Y2Sc3AlN6 (C2), Mg substituting for Sc (site 2 of 3), 1 in 12 by MS0 (remark: doubtful: it includes the strain energy of another functional's geometry) => substitution energy 3.3 eV
iridium(IV) oxide (P4₂/mnm, no. 136), Sc_{Ir} defect, site fraction 1/8 by vdW-DF2 (remark: doubtful: it includes the strain energy of another functional's geometry) => substitution energy -6.9 eV
Zr3V3C (Fd-3m), Si substituting for C, 1 in 4 by vdW-DF2 (remark: doubtful: it includes the strain energy of another functional's geometry) => substitution energy 2.1 eV
tetradymite-type Bi₂Se₂Te, Ge_{Se} defect, site fraction 1/14 by rVV10 => substitution energy 1.7 eV
Pt₂AgSe₄ (P2/m, no. 10), Cl_{Se} defect (next to 1 Ag and 3 Pt), site fraction 1/16 by optB88-vdW (remark: doubtful: it includes the strain energy of another functional's geometry) => substitution energy 0.3 eV
Y₂CuO₄ (Cmce, no. 64), Zr_{Y} defect, site fraction 1/8 by vdW-DF3-opt1 (remark: doubtful: it includes the strain energy of another functional's geometry) => substitution energy -0.9 eV
Sc10Sb3Te3 (P-62m), Lu substituting for Sc (next to 3 Sb, 2 Sc and 3 Te), 1 in 20 by r2SCAN meta-GGA => substitution energy 0.3 eV
MgZn3STe3 (Amm2), Br substituting for S, 1 in 4 by SCAN+rVV10 (remark: doubtful: it includes the strain energy of another functional's geometry) => substitution energy 0.9 eV
delta-Pd2Al3 (P-3m1), V substituting for Al (6-fold site), 1 in 18 by r2SCAN meta-GGA => substitution energy 2.0 eV
Co2FeAl (Fm-3m), Mn substituting for Co, 1 in 16 by TM (remark: doubtful: it includes the strain energy of another functional's geometry) => substitution energy 1.2 eV
Nb₃WSi₂C₆ (P3m1, no. 156), Hf_{Nb} defect (site 1 of 3), site fraction 1/9 by SOGGA (remark: doubtful: it includes the strain energy of another functional's geometry) => substitution energy -0.6 eV
VMo₂CrO₆ (R3, no. 146), Nb_{Cr} defect, site fraction 1/4 by r2SCAN meta-GGA (remark: doubtful: it includes the strain energy of another functional's geometry) => substitution energy -0.9 eV
copper zinc tin sulphide (I-4, no. 82), Y_{Sn} defect, site fraction 1/4 by rev-vdW-DF2 (remark: doubtful: it includes the strain energy of another functional's geometry) => substitution energy -2.9 eV
InAlAsSb (P3m1, no. 156), Sn_{In} defect (next to 1 As and 3 Sb), site fraction 1/8 by DFT-LDA (remark: doubtful: it includes the strain energy of another functional's geometry) => substitution energy 0.6 eV
SrCaZnAs₂ (Cmc2₁, no. 36), Sb_{As} defect (6-fold site), site fraction 1/12 by r2SCAN+SOC => substitution energy 0.5 eV
CaPt4Al6 (P-6m2), In substituting for Al (5-fold site), 1 in 18 by TM (remark: doubtful: it includes the strain energy of another functional's geometry) => substitution energy 0.9 eV